Computed values

At the PET-OMAD-S+D3(BJ) (machine-learned potential) level, AlPS2Se2 (C2) (remark: doubtful: it relaxed to a cell whose proportions differ from the given one's by over 8%) shows a K0 of 26 GPa.

At the HISS level, Ta2V3Al (R-3m) shows a mean atomic volume of 14.9 Å3/atom.

According to DFT-LDA, CdHgZn4S2Te4 (C222) has a Debye temperature from elastic constants of 215.2 K.

According to r²SCAN, Ni2Cu2Al (I4/mmm) (+2% biaxial strain in the (001) plane, other dimensions held) has a mean nearest-neighbour distance of 2.468 Å, a shortest Al nearest-neighbour distance of 2.466 Å and a maximum first-shell Al–neighbour separation r_max of 2.466 Å.

At the vdW-DF-cx level, KCdI2Br (P4/mmm) shows a mean atomic volume of 37.9 Å3/atom.

At the SCAN level, Y2Ir2In (Immm) (+1.5% equibiaxial strain in (100)) shows a DOS near EF (about ±0.2 eV) of 0.651 states/eV per atom.

According to MACE-MPA-0 (machine-learned potential), SnGe3Si6 (R3m) (+1.2% equibiaxial strain in (0001)) has a total energy per atom referenced to zero strain of 2.983 meV/atom and a mean biaxial stress (tension positive) of 1.731 GPa.

At the GGA-PBEsol level, Ba2Zn3Ag (R-3m) (remark: without LO-TO splitting) shows a highest Γ-point phonon frequency of 115 cm⁻¹.